PBEsol run on SnVO2 (R-3m), substitutional indium impurity at the tin site, substituted fraction x = 1/7 finished: DOS near EF (about ±0.4 eV) = 0.691 states/eV per atom, spin polarization near the Fermi level = 81.38 %, maximum local spin moment = 1.496 μB
rMS-RPBEl run on PtGeS (Pca2_1) (remark: doubtful: it includes the strain energy of another functional's geometry) finished: ΔEf = -0.53 eV/atom
HSEsol run on Rh2HfLa (110) surface (P4/mmm), 6.9 Å thick film finished: DOS near EF (about ±0.2 eV) = 0.608 states/eV per atom
HISS run on WNb4C2N3 (P3m1) finished: DOS near EF (about ±0.4 eV) = 0.210 states/eV per atom
HSE06 run on In2TaTi (P4/mmm) finished: DOS near EF (about ±0.2 eV) = 0.379 states/eV per atom, average electron speed at the Fermi level = 6.407 10⁵ m/s
r2SCAN run on Cs2Rh2SeS3 (Cm) (remark: doubtful) finished: electron effective mass = 0.41 m₀
MACE-MPA-0 (machine-learned potential) run on Sr2Pt4NiGe3 (P-4m2) finished: ΔEf = -0.71 eV/atom
r2SCAN run on SnGe2Si3N8 (Pm), neutral vacancy on the germanium sublattice (site 2 of 2), 28-site supercell finished: average outward movement of the atoms coordinating the defect site = 0.204 Å, largest displacement magnitude among host-lattice atoms = 0.414 Å
r²SCAN-L run on InY5Se4 (I4/m) finished: DOS near EF (about ±0.4 eV) = 0.364 states/eV per atom
r2SCAN run on MnTiVS4 (Cm), (010) surface, 6.5 Å film finished: maximum local spin moment = 4.401 μB
vdW-DF-cx run on Ga3InP3As (Pm), neutral vacancy on the gallium sublattice (site 3 of 3), 32-atom supercell, elemental reference states (remark: doubtful: it includes the strain energy of another functional's geometry) finished: energy of formation = 3.54 eV
v2-sregTM run on AgPdSr2 (P4/mmm), substitutional potassium impurity at the strontium site, substituted fraction x = 1/16 finished: DOS near EF (about ±0.4 eV) = 0.458 states/eV per atom
r²SCAN+D3(BJ)-ATM run on Cd2SSe (Pmmn) finished: ΔEf = -0.73 eV/atom
rSCAN run on BiZnZr6Sb (P-6) finished: DOS near EF (about ±0.4 eV) = 0.645 states/eV per atom
r2SCAN run on Y5Si3 (Fmmm), Ge substituting for Si (10-fold site), 1 in 12 finished: DOS near EF (about ±0.4 eV) = 0.972 states/eV per atom
PBEsol run on Ni4Co (110) surface (I4/m), 7.8 Å thick film finished: net magnetic moment μ = 0.88 μB per atom
PET-OMAD-S (machine-learned potential) run on AgBaAsTe3 (P2_1/m) (remark: without LO-TO splitting) finished: highest-frequency Γ mode without LO–TO splitting = 168 cm^-1
HSE06 run on Ba2Pb4HfO8 (I4/mmm) finished: ΔEf = -1.91 eV/atom
revTPSS run on Ba3P2O2Se6 (P-3m1) (remark: doubtful: it includes the strain energy of another functional's geometry) finished: ΔEf = -1.57 eV/atom
r2SCAN run on Ni2Pt2Co3Fe3 (P4mm) finished: ΔEf = -0.17 eV/atom
PBEsol run on Al2NP (P-4m2), C substituting for N, 1 in 8 finished: DOS near EF (about ±0.4 eV) = 0.201 states/eV per atom
v2-sregTM run on Sr5As3 (P6_3/mcm), substitutional calcium impurity at the strontium site (3-fold site), substituted fraction x = 1/20 finished: DOS near EF (about ±0.4 eV) = 0.261 states/eV per atom
HSE06 run on GdBaO2 (11-20) surface (R-3m), 5.3 Å thick film finished: net magnetic moment μ = 1.97 μB per atom
HSE06 run on ZnHgO2 (11-20) surface (R-3m), 8.0 Å thick film finished: E_surf = 0.35 J/m^2
r2SCAN run on BeTl2GeTe4 (I-42m), (001) surface, 13.1 Å film finished: calculated band gap = 0.43 eV
r2SCAN run on Ni3Ta (R-3m) finished: calculated band gap = 0.00 eV
PBEsol run on SnGa4Pt3Sr2 (P-4m2), neutral vacancy on the gallium sublattice (site 1 of 3), 30-site supercell finished: DOS near EF (about ±0.4 eV) = 0.437 states/eV per atom
HSE06 run on GaAl7Zn2Pd6Sr4 (I-42m) finished: DOS near EF (about ±0.4 eV) = 0.449 states/eV per atom, E_mix (ref. Sr2Pd3ZnGa4 and Sr2Pd3ZnAl4, both P-4m2) = 5.461 meV atom⁻¹
r2SCAN run on Pt11Al5 (P2/m), Ir substituting for Pt (site 1 of 7), 1 in 22 finished: substitutional energy = 0.67 eV
LDA run on La2Cu2Ga (P4/mbm), In substituting for Ga, 1 in 6 (remark: doubtful: it includes the strain energy of another functional's geometry) finished: substitutional energy = -0.23 eV
PET-OMat-S (machine-learned potential) run on Hf2AgCu3P4 (Cm) finished: ΔEf = -0.53 eV/atom
r²SCAN+SOC run on NiYP2 (I-4m2) finished: DOS near EF (about ±0.4 eV) = 0.321 states/eV per atom